First-principles data

We ran r2SCAN on Nb3W4Cr [P4/mmm] and found that its W–Cr nearest-neighbor distance is 2.68 Å and its Nb–W nearest-neighbor distance is 2.77 Å.

When ScNb6Sn6 [No. 191] is calculated with r2SCAN, the rigidity modulus is 77.7 GPa, the E-modulus is 192 GPa, the negative ratio of transverse to axial strain is 0.24, the crystal density is 7.92 g/cm^3, the bulk modulus B is 121 GPa and the universal anisotropy index A^U is 0.05.

When Li2SiAs2 [Ibam] is calculated with HSE06, the computed E_g^dir is 1.67 eV and the bandgap calculated with spin–orbit coupling (SOC) is 0.93 eV.

When InSn2Sb3 [No. 139] is calculated with r2SCAN+rVV10, the ⟨V_Bader⟩(In) is 23.2 Å³, the ⟨V_Bader⟩(Sn) is 25.3 Å³ and the ⟨V_Bader⟩(Sb) is 31.8 Å³.

When PbTa3(PO4)6 [R3] is calculated with r2SCAN, the ⟨V_Bader⟩(Pb) is 17.0 Å³, the ⟨V_Bader⟩(Ta) is 9.0 Å³, the ⟨V_Bader⟩(P) is 2.8 Å³ and the ⟨V_Bader⟩(O) is 16.6 Å³.

We ran r2SCAN on Ca6ZnAl2 [No. 71] and found that its V/N is 32.1 Å3/atom.

When C16H14ClNO [P21] is calculated with r2SCAN+rVV10, the hull distance is 270 meV per atom, the cohesion energy is 5.03 eV per atom and the crystal density is 1.45 g/cm^3.

We ran r2SCAN on BaRhSbO6 [P312] and found that its electron occupation of the 5p subshell per antimony atom is 1.0, its DOS-weighted average of E − E_VBM over occupied Sb 5p states is -4.98 eV, its electron occupation of the 2p subshell per oxygen atom is 5.0 and its DOS-weighted average of E − E_VBM over occupied O 2p states is -3.03 eV.

When CaB9N [No. 166] is calculated with r2SCAN, the m* of holes parallel to the (001) plane is 0.41 m_0 and the c-axis hole effective mass is 0.34 m_0.

When GeSi2As3 [No. 12] is calculated with r2SCAN + SOC, the r2SCAN+SOC band gap is 1.01 eV.

We ran r2SCAN+rVV10 on Y8SbAs3Te4 [R-3m] and found that its unscreened Drude ħω_p is 3.56 eV, its minimum unscreened plasma energy over polarizations is 2.89 eV, its lowest plasmon excitation energy is 1.49 eV, its transparency bandwidth above the plasmon resonance is 0.00 eV, its α_s (opaque sample) is 61 % and its light transmittance τ_v of a 10 nm layer is 58 %.

We ran r2SCAN on LaMgPtGe2 [No. 119] and found that its distance between nearest germanium atoms is 2.50 Å, its Mg–Ge nearest-neighbor distance is 2.61 Å, its Pt–Ge nearest-neighbor distance is 2.61 Å and its La–Ge nearest-neighbor distance is 3.26 Å.

We ran r2SCAN on Ba2AgAu6Ga [No. 166] and found that its EFG V_zz (Ba) is -1.52 ×10²¹ V/m², its η of the EFG at Ba is 0.02, its magnitude of the Ba quadrupole coupling constant is 8.69 MHz, its highest nuclear quadrupole resonance frequency of barium is 4.34 MHz, its EFG V_zz (Ag) is -12.0 ×10²¹ V/m² and its η of the EFG at Ag is 0.01.

We ran r2SCAN on Mn3Ga4 [No. 12] and found that its stiffness matrix element C46 is 10.9 GPa.

When Fe3Ni4Al [No. 139] is calculated with r2SCAN, the spectral reflectance R(λ) at 450 nm is 61 %, the spectral reflectance R(λ) at 550 nm is 60 %, the spectral reflectance R(λ) at 633 nm is 58 % and the spectral reflectance R(λ) at 650 nm is 57 %.

We ran r2SCAN on Cr4RhIr7 [No. 2] and found that its on-site magnetic moment m_Rh is -0.08 Bohr magnetons.